Relaxed structures from a DFT study of Cd on B's site at the B core of the 30° Shockley partial in BAs (F-43m)

They can include metastable forms and reference structures, such as a clean host or a free molecule. Learned potentials proposed many of the starting structures, and made any amorphous part.

The defect in the dipole's cell (As288B287Cd, charge -1), relaxed in r2SCAN:
576
Lattice="18.0959 -16.6167 0.8433 17.1672 16.6167 -0.6945 0 0 13.5337" pbc="T T T"
As 10.557 7.947 -0.27
B 24.258 8.64 -0.209
B 14.581 3.102 -0.059
As 14.531 5.172 -0.115
As 20.4 5.175 -0.093
B 16.487 5.862 -0.092
B 22.338 5.875 -0.137
As 16.469 7.933 -0.104
As 22.319 7.936 -0.146
B 12.545 8.6 -0.149
B 18.424 8.622 -0.098
As 12.564 10.671 -0.127
As 18.431 10.693 -0.074
B 14.538 11.391 -0.075
B 20.382 11.381 -0.093
As 18.51 2.411 -0.022
B 20.445 3.108 -0.048
As 14.634 13.474 0.019
As 20.41 13.453 -0.037
B 16.59 14.165 0.036
B 12.799 0.334 0.075
B 18.59 0.34 0.064
B 22.609 -2.411 0.231
As 10.906 -0.385 0.151
B 10.938 -2.469 0.255
B 9.051 -5.299 0.403
As 9.054 -3.28 0.398
As 26.701 -3.018 0.392
As 7.091 -5.935 0.5
B 26.685 -5.129 0.46
B 5.181 -2.474 0.61
As 5.229 -0.372 0.744
B 28.75 -2.38 0.842
B 3.347 0.352 0.832
As 34.787 -0.354 0.985
B 32.874 0.361 1.031
As 3.547 2.436 1.009
B 5.552 3.113 1.083
As 28.877 -0.283 1.171
As 5.595 5.191 1.155
B 29.116 3.218 1.32
As 29.134 5.256 1.338
B 7.581 5.856 1.317
B 25.249 5.92 1.449
B 9.569 8.66 1.385
As 9.649 2.365 1.498
As 27.187 2.528 1.489
As 11.567 5.167 1.493
As 23.322 5.193 1.542
As 13.528 7.92 1.548
As 25.237 7.965 1.455
As 21.434 2.42 1.645
B 11.609 3.089 1.562
B 23.36 3.125 1.582
As 17.473 5.17 1.609
B 13.538 5.848 1.564
B 19.42 5.862 1.599
As 19.4 7.929 1.588
B 15.49 8.621 1.587
B 21.346 8.619 1.558
As 15.505 10.698 1.614
As 21.346 10.681 1.578
B 17.47 11.389 1.632
As 8.096 -0.562 1.748
As 25.405 -0.297 1.746
B 21.528 0.349 1.726
As 15.577 2.407 1.658
B 17.521 3.101 1.657
As 17.529 13.465 1.704
B 19.478 14.161 1.689
As 13.746 -0.361 1.802
As 19.595 -0.35 1.759
B 9.906 0.314 1.809
B 15.677 0.339 1.767
As 15.8 -14.163 1.864
B 17.756 -13.468 1.852
As 17.799 -11.397 1.91
B 19.76 -10.71 1.925
As 19.777 -8.635 1.948
B 15.862 -7.939 1.947
As 15.845 -5.874 1.934
B 17.789 -5.183 1.921
As 11.91 -3.141 1.95
As 17.738 -3.113 1.874
B 13.833 -2.431 1.884
B 19.676 -2.421 1.87
B 13.914 -10.687 1.965
As 13.917 -8.628 1.981
B 21.741 -7.949 1.988
As 21.733 -5.87 1.968
B 11.942 -5.207 1.992
B 23.696 -5.173 2.026
As 23.66 -3.093 1.952
B 25.623 -2.363 1.996
As 25.695 -8.66 2.133
B 10.02 -7.974 2.082
As 10.013 -5.927 2.088
B 8.073 -2.567 2.079
As 27.681 -5.855 2.198
B 6.121 -5.253 2.216
B 27.178 0.57 2.176
As 6.136 -3.201 2.252
B 29.673 -5.201 2.379
B 6.35 0.318 2.412
As 29.712 -3.111 2.493
B 31.727 -2.439 2.541
As 2.392 -0.361 2.509
B 0.475 0.352 2.559
As 31.913 -0.349 2.707
B 30.034 0.356 2.795
As 6.556 2.386 2.767
As 30.084 2.462 2.941
B 28.164 5.936 3.046
B 8.578 3.029 3.091
B 26.21 3.288 3.141
As 8.579 5.138 3.054
As 26.206 5.293 3.136
B 10.556 5.85 3.148
As 10.556 7.948 3.112
B 22.344 5.872 3.246
As 22.322 7.935 3.237
B 12.535 8.625 3.215
B 24.265 8.63 3.175
As 12.549 10.713 3.239
As 12.621 2.399 3.303
As 24.328 2.455 3.277
B 14.578 3.091 3.327
B 20.45 3.107 3.334
As 14.533 5.157 3.269
As 20.404 5.175 3.29
B 16.486 5.857 3.292
As 16.473 7.929 3.279
B 18.428 8.62 3.284
As 18.439 10.691 3.308
B 14.528 11.396 3.306
B 20.392 11.383 3.288
As 20.438 13.457 3.343
B 18.61 0.342 3.443
B 24.364 0.364 3.386
As 18.515 2.412 3.36
As 14.579 13.476 3.383
B 16.556 14.166 3.404
As 18.707 -14.174 3.531
B 16.747 -2.423 3.549
As 16.677 -0.352 3.465
As 22.476 -0.338 3.454
B 12.741 0.332 3.48
B 14.852 -13.457 3.583
B 20.681 -13.476 3.552
As 14.88 -11.39 3.635
As 20.733 -11.403 3.617
B 16.83 -10.703 3.612
As 16.839 -8.633 3.634
B 18.792 -7.945 3.635
As 18.778 -5.874 3.621
B 14.863 -5.187 3.625
B 20.731 -5.186 3.639
As 14.817 -3.12 3.578
As 20.684 -3.113 3.58
B 10.925 -2.457 3.644
B 22.635 -2.41 3.599
As 10.809 -0.393 3.556
B 22.709 -10.723 3.677
As 22.731 -8.639 3.696
B 12.94 -7.945 3.684
As 12.926 -5.885 3.672
As 10.999 -8.641 3.752
B 24.705 -7.952 3.79
As 24.71 -5.854 3.752
B 9.026 -5.234 3.793
B 26.689 -5.14 3.84
As 9.015 -3.168 3.791
As 26.702 -3.033 3.783
As 7.089 -5.931 3.885
B 5.219 -2.477 3.991
B 27.232 0.564 4.002
B 28.743 -2.396 4.143
As 5.347 -0.391 4.101
B 3.421 0.343 4.186
As 34.756 -0.354 4.388
As 28.99 -0.32 4.432
B 32.833 0.353 4.443
As 3.562 2.429 4.384
B 5.559 3.106 4.455
As 5.599 5.187 4.533
As 27.214 2.515 4.722
B 29.135 3.198 4.656
As 29.142 5.244 4.703
B 7.582 5.852 4.697
B 9.566 8.658 4.768
As 9.622 2.354 4.887
B 11.596 3.079 4.947
As 11.561 5.159 4.876
As 23.319 5.194 4.934
B 13.535 5.843 4.933
B 25.249 5.917 4.858
As 13.527 7.914 4.911
As 25.237 7.965 4.856
B 21.344 8.617 4.942
As 25.523 -0.283 5.01
As 15.58 2.407 5.041
As 21.43 2.42 5.035
B 17.523 3.102 5.04
B 23.355 3.128 4.973
As 17.474 5.171 4.992
B 19.42 5.861 4.981
As 19.399 7.928 4.972
B 15.49 8.618 4.963
As 15.507 10.695 4.989
As 21.343 10.679 4.964
B 17.472 11.387 5.007
B 15.687 0.339 5.139
B 21.51 0.348 5.132
As 17.532 13.463 5.063
B 19.484 14.159 5.053
B 17.748 -13.471 5.239
As 17.735 -3.115 5.249
B 19.671 -2.423 5.242
As 13.764 -0.36 5.167
As 19.584 -0.35 5.158
B 9.797 0.301 5.246
As 15.788 -14.171 5.254
As 17.794 -11.4 5.295
B 13.915 -10.69 5.343
B 19.757 -10.71 5.309
As 19.775 -8.636 5.332
B 15.861 -7.942 5.33
As 15.843 -5.876 5.317
As 21.733 -5.868 5.349
B 17.787 -5.185 5.302
As 11.914 -3.141 5.327
As 23.667 -3.083 5.329
B 13.836 -2.431 5.263
As 13.917 -8.631 5.362
B 21.74 -7.948 5.371
B 11.944 -5.207 5.37
B 23.699 -5.169 5.406
B 25.641 -2.352 5.37
As 25.694 -8.664 5.517
B 10.019 -7.972 5.454
As 10.014 -5.927 5.452
B 8.047 -2.561 5.55
As 27.674 -5.857 5.583
B 6.115 -5.257 5.604
As 6.122 -3.209 5.654
B 29.662 -5.197 5.76
As 29.691 -3.102 5.82
B 31.702 -2.435 5.923
As 8.036 -0.557 5.913
As 2.421 -0.362 5.865
B 6.236 0.335 5.853
B 0.504 0.351 5.92
As 31.808 -0.34 6.122
B 29.853 0.383 6.223
As 6.529 2.396 6.162
As 30.031 2.468 6.328
As 8.573 5.136 6.44
B 28.17 5.922 6.419
B 8.567 3.032 6.479
B 26.27 3.117 6.516
As 26.24 5.202 6.511
B 10.552 5.847 6.53
As 10.555 7.941 6.492
B 22.337 5.875 6.629
As 22.319 7.936 6.621
B 12.544 8.596 6.574
B 24.256 8.643 6.556
As 12.564 10.66 6.591
B 24.51 0.377 6.741
As 12.63 2.403 6.683
As 18.509 2.411 6.745
As 24.347 2.438 6.653
B 14.581 3.102 6.709
B 20.444 3.108 6.719
As 14.53 5.172 6.652
As 20.399 5.176 6.674
B 16.486 5.862 6.675
As 16.468 7.933 6.663
B 18.424 8.622 6.668
As 18.43 10.693 6.693
B 14.534 11.388 6.677
B 20.382 11.381 6.673
As 14.622 13.472 6.737
As 20.41 13.453 6.729
As 22.549 -0.34 6.813
B 12.799 0.334 6.843
B 18.59 0.34 6.83
B 16.584 14.162 6.76
As 18.716 -14.176 6.907
B 20.688 -13.48 6.929
As 20.665 -3.111 6.946
B 16.749 -2.424 6.933
As 10.906 -0.384 6.919
As 16.661 -0.354 6.852
B 14.826 -13.468 6.969
As 14.869 -11.397 7.018
As 20.735 -11.407 6.997
B 16.823 -10.708 6.996
As 16.835 -8.637 7.016
B 18.789 -7.949 7.018
As 18.774 -5.877 7.001
B 14.86 -5.188 7.009
B 20.726 -5.187 7.017
As 14.816 -3.119 6.962
B 10.939 -2.468 7.024
B 22.6 -2.415 6.956
B 22.71 -10.729 7.058
As 10.994 -8.642 7.129
As 22.728 -8.645 7.078
B 12.938 -7.948 7.066
As 12.921 -5.886 7.056
As 24.7 -5.859 7.135
B 24.701 -7.957 7.173
B 9.05 -5.297 7.171
B 26.675 -5.137 7.222
As 9.054 -3.278 7.167
As 26.673 -3.023 7.171
As 7.09 -5.933 7.267
B 5.181 -2.474 7.378
B 28.733 -2.389 7.493
As 5.229 -0.372 7.511
B 3.346 0.35 7.598
As 34.781 -0.358 7.741
B 32.863 0.353 7.797
As 3.545 2.433 7.776
B 5.55 3.11 7.849
As 5.591 5.186 7.922
As 28.872 -0.304 7.962
B 29.111 3.207 8.062
As 29.133 5.249 8.09
B 7.578 5.851 8.082
B 9.563 8.658 8.147
B 25.248 5.925 8.207
As 25.236 7.968 8.216
As 9.649 2.366 8.265
As 27.182 2.521 8.261
B 11.609 3.092 8.329
B 23.359 3.129 8.348
As 11.566 5.17 8.26
As 23.321 5.195 8.307
B 13.533 5.861 8.324
As 13.521 7.938 8.304
B 21.345 8.62 8.326
As 21.344 10.682 8.345
As 15.577 2.41 8.427
As 21.434 2.42 8.41
B 17.521 3.102 8.425
As 17.472 5.172 8.377
B 19.419 5.863 8.366
As 19.398 7.93 8.356
B 15.487 8.627 8.35
As 15.499 10.703 8.377
B 17.463 11.391 8.394
B 19.464 14.16 8.449
As 8.095 -0.562 8.517
As 19.597 -0.35 8.524
As 25.39 -0.303 8.52
B 15.677 0.34 8.535
B 21.529 0.349 8.492
As 17.508 13.466 8.457
As 15.796 -14.17 8.627
B 17.752 -13.473 8.615
As 17.742 -3.114 8.635
B 19.682 -2.422 8.627
As 13.747 -0.36 8.569
B 9.905 0.315 8.577
As 17.795 -11.401 8.675
B 13.912 -10.691 8.728
B 19.755 -10.716 8.69
As 13.916 -8.631 8.744
As 19.77 -8.642 8.713
B 15.862 -7.941 8.713
As 15.845 -5.875 8.699
As 21.717 -5.882 8.73
B 17.79 -5.184 8.686
As 11.912 -3.14 8.717
As 23.579 -3.104 8.674
B 13.835 -2.431 8.652
B 25.489 -2.388 8.708
B 10.02 -7.973 8.847
B 21.731 -7.96 8.753
B 11.943 -5.206 8.758
B 23.671 -5.189 8.784
B 8.071 -2.567 8.848
As 25.688 -8.669 8.901
As 10.014 -5.926 8.854
As 27.671 -5.861 8.957
B 6.119 -5.253 8.983
As 6.133 -3.201 9.02
As 29.834 -3.23 9.006
B 27.172 0.564 8.966
B 29.696 -5.257 9.088
B 6.349 0.318 9.18
B 31.758 -2.455 9.258
As 2.387 -0.362 9.273
B 0.469 0.347 9.322
As 31.904 -0.355 9.472
As 6.555 2.386 9.535
B 30.053 0.418 9.564
As 30.1 2.503 9.684
As 8.578 5.139 9.822
B 28.166 5.935 9.805
B 8.577 3.03 9.859
B 26.2 3.313 9.899
As 26.202 5.309 9.893
B 10.555 5.856 9.915
As 10.555 7.956 9.879
B 24.265 8.63 9.94
As 24.326 2.462 10.043
As 14.528 5.171 10.036
B 22.344 5.873 10.012
As 16.467 7.935 10.046
As 22.322 7.935 10.004
B 12.534 8.638 9.984
As 12.549 10.725 10.005
As 12.62 2.402 10.071
As 18.516 2.412 10.127
B 14.575 3.099 10.094
B 20.451 3.106 10.101
As 20.404 5.175 10.057
B 16.484 5.862 10.059
B 18.423 8.624 10.051
As 18.432 10.696 10.075
B 14.527 11.4 10.073
B 20.386 11.384 10.055
As 14.567 13.478 10.149
As 20.423 13.457 10.109
As 16.679 -0.352 10.231
As 22.475 -0.336 10.222
B 12.741 0.334 10.247
B 18.612 0.341 10.209
B 24.363 0.371 10.16
B 16.543 14.165 10.169
As 18.7 -14.179 10.296
B 20.673 -13.483 10.318
B 14.863 -13.437 10.344
As 14.823 -3.12 10.345
As 20.675 -3.113 10.348
B 16.756 -2.423 10.316
As 10.809 -0.392 10.323
As 14.887 -11.379 10.4
As 20.725 -11.413 10.384
B 16.833 -10.696 10.378
B 22.696 -10.739 10.444
As 16.841 -8.629 10.4
B 12.942 -7.944 10.449
B 18.792 -7.944 10.402
As 12.928 -5.885 10.438
As 18.777 -5.874 10.388
B 14.865 -5.187 10.392
B 20.728 -5.186 10.406
As 26.339 -3.149 10.442
B 10.925 -2.456 10.411
B 22.615 -2.409 10.362
As 22.711 -8.664 10.463
As 11.002 -8.642 10.514
As 24.664 -5.915 10.516
B 24.672 -7.991 10.557
B 9.027 -5.235 10.559
B 26.602 -5.197 10.58
As 9.015 -3.169 10.558
As 7.089 -5.931 10.651
B 5.21 -2.478 10.758
B 27.24 0.63 10.788
Cd 28.589 -2.402 10.922
As 5.343 -0.391 10.869
B 3.417 0.342 10.952
As 34.754 -0.356 11.155
B 32.835 0.353 11.21
As 3.559 2.428 11.151
B 5.557 3.104 11.222
As 29.054 -0.052 11.275
As 5.596 5.185 11.3
B 29.138 3.216 11.426
As 27.193 2.568 11.489
As 29.145 5.255 11.468
B 7.582 5.852 11.466
B 9.565 8.671 11.534
As 11.56 5.165 11.644
B 25.249 5.922 11.624
As 25.237 7.966 11.623
As 9.622 2.356 11.654
B 11.596 3.083 11.714
B 23.355 3.13 11.74
As 23.32 5.196 11.701
B 13.531 5.857 11.707
B 19.42 5.862 11.748
As 13.52 7.934 11.691
As 19.398 7.929 11.738
B 15.487 8.624 11.735
B 21.343 8.618 11.708
As 21.341 10.679 11.73
As 25.528 -0.282 11.777
As 15.58 2.41 11.806
As 21.431 2.42 11.803
B 17.523 3.102 11.806
As 17.473 5.172 11.758
As 15.502 10.7 11.76
B 17.466 11.39 11.778
As 17.513 13.465 11.84
B 19.471 14.16 11.826
As 13.765 -0.36 11.933
As 19.586 -0.35 11.927
B 15.688 0.34 11.904
B 21.51 0.347 11.902
As 15.783 -14.165 12.02
B 17.744 -13.471 12.006
As 17.741 -3.114 12.022
B 13.839 -2.431 12.029
B 19.68 -2.422 12.02
B 9.797 0.302 12.013
As 17.794 -11.398 12.062
B 13.92 -10.682 12.109
B 19.755 -10.711 12.077
As 13.92 -8.625 12.129
As 19.772 -8.636 12.1
B 21.735 -7.953 12.14
B 15.864 -7.937 12.097
As 15.846 -5.873 12.085
As 21.727 -5.872 12.121
B 11.945 -5.208 12.136
B 17.79 -5.183 12.072
As 11.916 -3.142 12.093
As 23.617 -3.081 12.125
B 25.555 -2.36 12.124
B 10.021 -7.975 12.22
As 10.016 -5.929 12.218
B 23.689 -5.173 12.176
As 25.691 -8.665 12.283
As 27.673 -5.838 12.345
B 8.044 -2.561 12.315
B 6.114 -5.259 12.371
As 6.119 -3.21 12.419
B 29.695 -5.222 12.577
As 2.42 -0.362 12.634
B 6.234 0.335 12.62
B 31.765 -2.436 12.75
As 8.035 -0.557 12.678
B 0.504 0.35 12.689
As 29.859 -3.179 12.844
As 31.82 -0.327 12.901
As 6.529 2.397 12.929
B 29.902 0.491 13.028
As 30.054 2.536 13.126
B 8.567 3.033 13.247
As 8.574 5.138 13.208
B 28.172 5.922 13.192
B 26.263 3.136 13.286
As 26.238 5.213 13.284
B 10.553 5.851 13.299
As 12.63 2.403 13.449
As 24.348 2.438 13.42
B 24.511 0.373 13.501
As 16.661 -0.354 13.619
As 22.551 -0.339 13.587
As 18.713 -14.175 13.675
B 20.686 -13.479 13.696
B 14.843 -13.437 13.743
As 14.816 -3.119 13.73
As 20.672 -3.108 13.741
B 16.75 -2.424 13.702
As 14.881 -11.377 13.787
As 20.735 -11.405 13.764
B 16.831 -10.696 13.764
B 22.711 -10.727 13.826
As 16.841 -8.629 13.785
As 22.731 -8.641 13.846
B 12.939 -7.947 13.834
B 18.793 -7.943 13.787
As 12.922 -5.885 13.823
As 18.779 -5.872 13.773
B 14.86 -5.187 13.777
B 20.73 -5.183 13.792
As 10.995 -8.642 13.899
B 24.704 -7.951 13.94
As 24.708 -5.852 13.903
